Compound & Space group & System & Theory & Electronic band gap used (HSE06 hybrid functional, spin-orbit effects included) [eV] \\
\hline
Cs1 Ge7 P15 & R3m, no. 160 & temperature: 900, bands: hse06, carriers: electrons, doping: 19 & r2SCAN's bands fitted to HSE06's (with spin-orbit coupling) & 1.38 \\
Ba4 Bi1 N1 Se1 & I4mm, no. 107 & temperature: 600, bands: hse06, carriers: holes, doping: 19 & r2SCAN's bands fitted to HSE06's (with spin-orbit coupling) & 0.78 \\